First-principles data

- Rb2NaMnO4 (P21/m), (010) surface, 8.9 Å film: r2SCAN+rVV10 electron affinity 2.46 eV
- In2AlPSb2 (No. 119), (100) facet, film thickness 8.8 Å: HSE06 hybrid DFT electron affinity 3.73 eV
- LiO2Cl (No. 138), freestanding sheet, N = 3 layers: r2SCAN meta-GGA electron affinity 1.80 eV
- Sr2ZnO3 (No. 15), (001) facet, film thickness 11.8 Å: r2SCAN meta-GGA electron affinity 1.99 eV
- MgCdSSe (No. 156), (11-20) facet, film thickness 6.3 Å: HSE12 electron affinity 3.24 eV
- Li2SrSe2 (P-3m1), (11-20) surface, 10.7 Å film: SG4 electron affinity 1.98 eV
- HgGeS (No. 156), (11-20) facet, film thickness 5.3 Å: DFT (PBEsol) electron affinity 4.42 eV
- Si2Se, S_Se center in a sheet, substituted fraction x = 1/16: SG4 electron affinity 4.54 eV